DFT results

compound & space group & theory & mass density [g/cm^3] & energy above the convex hull of competing phases [meV atom⁻¹] & energy of cohesion [eV per atom] & measured \\
\hline
SrZrO3 & Imma & r2SCAN & 5.41 & -33 & 6.79 & SrZrO3 (Pnma): density 5.48 g/cm³ \\